Computed values

formula, space group, method, result
LaPuNI2Br, C2/m, r²SCAN+rVV10, N quadrupolar coupling constant C_Q (absolute value) 1.00 MHz; frequency of the uppermost N NQR line 0.967 MHz; Br-site V_zz 6.59 ×10²¹ V/m²; asymmetry parameter of the electric field gradient at Br 0.12; Br quadrupolar coupling constant C_Q (absolute value) 49.2 MHz; frequency of the uppermost Br NQR line 24.7 MHz
BO2Rb, R-3c, DFT-r2SCAN, B quadrupolar coupling constant C_Q (absolute value) 2.40 MHz; frequency of the uppermost B NQR line 1.31 MHz
ScCuSn, P63mc, DFT-r2SCAN, Cu quadrupolar coupling constant C_Q (absolute value) 1.89 MHz; frequency of the uppermost Cu NQR line 0.943 MHz; Sn-site V_zz 6.82 ×10²¹ V/m²; asymmetry parameter of the electric field gradient at Sn 0.00
C12H12Na2O14Rb2, P-1, r²SCAN+rVV10, Na quadrupolar coupling constant C_Q (absolute value) 2.27 MHz; frequency of the uppermost Na NQR line 1.16 MHz
BrInO, Pmmn, r²SCAN+rVV10, O quadrupolar coupling constant C_Q (absolute value) 1.90 MHz; frequency of the uppermost O NQR line 0.552 MHz; Br-site V_zz -23.6 ×10²¹ V/m²; asymmetry parameter of the electric field gradient at Br 0.02; Br quadrupolar coupling constant C_Q (absolute value) 176 MHz; frequency of the uppermost Br NQR line 88.2 MHz
Mg2NiO3, P-3m1, r²SCAN+U, Ni quadrupolar coupling constant C_Q (absolute value) 0.442 MHz; frequency of the uppermost Ni NQR line 0.221 MHz
C8H9NO, P-1, r²SCAN+rVV10, N quadrupolar coupling constant C_Q (absolute value) 2.86 MHz; frequency of the uppermost N NQR line 2.51 MHz
BaCl8MnSr2, P2/m, r²SCAN+U+rVV10, Sr quadrupolar coupling constant C_Q (absolute value) 23.6 MHz; frequency of the uppermost Sr NQR line 3.93 MHz; Mn-site V_zz 1.23 ×10²¹ V/m²; asymmetry parameter of the electric field gradient at Mn 0.06; Mn quadrupolar coupling constant C_Q (absolute value) 9.84 MHz; frequency of the uppermost Mn NQR line 2.95 MHz